Computed values

IrCo<sub>3</sub> (P6<sub>3</sub>/mmc) by PET-OMat-S (machine-learned potential) -> E<sub>form</sub> 0.0 eV per atom
GaIn<sub>2</sub>ScN<sub>4</sub> (R-3m) by r²SCAN+D3(BJ)-ATM (remark: doubtful: it includes the strain energy of another functional's geometry) -> E<sub>form</sub> -0.6 eV per atom
SnZrSe<sub>4</sub> (C2/m) by LDA -> cell volume per atom 24 A^3/atom
HgCuLi<sub>2</sub>Sb<sub>2</sub> (P3m1), 4 + 4 superlattice by PBE+D3(BJ) -> density of states within about 0.4 eV of the Fermi energy 0.303 states/eV per atom
ZrTaGe2Si2 (C2), 1 + 1 superlattice by PBE -> cell volume per atom 16 A^3/atom
Cd<sub>2</sub>K<sub>2</sub>PSb (P3m1) by PBEsol (remark: doubtful: it includes the strain energy of another functional's geometry) -> E<sub>form</sub> -0.2 eV per atom
Cr<sub>2</sub>S<sub>2</sub>Se, 2D sheet, two layers, parallel, S over a deeper S by PBE+D3(BJ) -> total magnetic moment per atom 0.9 μB/atom
CuAu-ordered Ga<sub>0.5</sub>Al<sub>0.5</sub>As by MACE-MPA-0+D3(BJ) (machine-learned potential) -> cell volume per atom 23 A^3/atom
Cd<sub>4</sub>S<sub>2</sub>TeSe (I-42m) by Stillinger-Weber (force field) -> cell volume per atom 28 A^3/atom
La<sub>2</sub>CF (R-3m) by PBEsol -> E<sub>form</sub> -1.5 eV per atom
MoTe2, sheet by PBE+D3(BJ) -> valence band maximum below the vacuum level 4.8 eV
InS, sheet, two layers, turned 180°, S over S by PBE+D3(BJ) -> bilayer binding energy 0.178 J/m²